TiAuAl (P-6m2) was studied in DFT (LDA), where its ΔH_f equals -0.52 eV/atom. MoRe8 (I4/mmm) was studied in DFT-HSE06, where its density of states within about 0.2 eV of the Fermi energy equals 0.752 states/eV per atom. Within PBEsol+D3(BJ), AgIn2BiS2 (I-4m2) (remark: doubtful: it includes the strain energy of another functional's geometry) is found to have a ΔH_f of -0.16 eV/atom. Within DFT-r2SCAN, In6ZnGeN8 (P-42m) is found to have a mass density of 6.716 g/cm³, a mean nearest-neighbour distance of 2.037 Å, a lattice parameter along the a axis of 4.881 Å, a length of lattice vector c of 9.747 Å and an In-site bond length averaged over the 4 nearest neighbours of 2.161 Å. Within rVV10, Zr2Sn2PtS10 (P-3m1) (at 0.5 GPa) is found to have a mean atomic volume of 22.2 Å3/atom. Within SevenNet-l3i5 (machine-learned potential), HgZn3SeTe3 (Pmm2) (+1.12% shear strain between [100] and [010]) is found to have a strain-induced change in total energy of 0.121 meV atom⁻¹ and a τ of 0.116 GPa. Within DFT-PBEsol, CdHOBr (P63mc) (+4.5% biaxial strain in the (0001) plane, other dimensions held) is found to have a strain-induced change in total energy of 23.66 meV atom⁻¹ and a mean in-plane normal stress in the tension-positive convention of 4.751 GPa. ScZn2GaAl (Imm2) (on the lattice of LaZn2GaAl) was studied in DFT-HSE06, where its density of states within about 0.2 eV of the Fermi energy equals 0.238 states/eV per atom. Within PET-MAD-S 1.6 (machine-learned potential), Cd2Zn3Al (R-3m) is found to have a ΔH_f of 0.07 eV/atom. FeC2N2S2 (C2/m) (-1.5% uniaxial strain along [100]) was studied in rVV10 (remark: not the ground state), where its net magnetic moment μ equals 0.57 μB/atom. Within DFT-HSE06, HfAl2Mn3 (P4/mmm) (+5.4% shear strain between [100] and [001]) is found to have a density of states within about 0.2 eV of the Fermi energy of 0.399 states/eV per atom, a spin polarization near the Fermi level of -36.17 %, a maximum atom-resolved spin moment of 4.129 μ_B, a strain-induced change in total energy of 15.47 meV atom⁻¹ and a τ of 5.404 GPa. V6MoRh (Cmmm) was studied in PET-MAD-S 1.6 (machine-learned potential), where its bulk modulus equals 176 GPa. KIrTe2 (P63/mmc) was studied in SCAN, where its m_e* equals 0.27 m₀. Hf3ZrSe5Te3 (P3m1) was studied in rVV10, where its mean atomic volume equals 27.8 Å3/atom. zinc-blende BP (F-43m) (+4.5% shear strain between [110] and [001]) was studied in GFN1-xTB (tight binding), where its strain-induced change in total energy equals 12.01 meV atom⁻¹ and its τ equals 7.143 GPa. Within DFT (LDA), Li2TlBiO4 (I-42m) is found to have an average high-frequency dielectric constant of 7.171, a mean long-wavelength refractive index of 2.678 and a birefringence n_∥ − n_⊥ relative to the optic axis of -0.249. Hf2ScN (P63/mmc) (+2.4% uniaxial strain along [11-20], other dimensions held) was studied in DFT-PBEsol (remark: without LO-TO splitting), where its ω_max(Γ) equals 497 1/cm. Within DFT-PBEsol, RbK2Cu3P2 (R-3m) (remark: doubtful) is found to have an average high-frequency dielectric constant of 7.649 and a mean long-wavelength refractive index of 2.766. NaRa2O6Cl (Fm-3m) was studied in r2SCAN+D3(BJ), where its m_e* equals 0.48 m₀. Within PET-OMat-S (machine-learned potential), FeGeN2 (P63/mmc) is found to have a mean atomic volume of 10.4 Å3/atom. Within DFT-HSE06, ScPd5Sb (P4/mmm) is found to have a mean atomic volume of 17.1 Å3/atom. Within DFT-r2SCAN, InTaO4 (C2/m) (+1.5% uniaxial strain along [010]) is found to have a strain-induced change in total energy of 2.281 meV atom⁻¹ and a uniaxial normal stress (compression negative) of 3.416 GPa. Ta5VCN2 (P3m1) was studied in DFT-PBEsol, where its mean atomic volume equals 12.9 Å3/atom. Within DFT-r2SCAN, CsNaCl2 (P4/nmm) (remark: doubtful) is found to have a hole effective mass (harmonic mean over directions) of 1.983 m₀.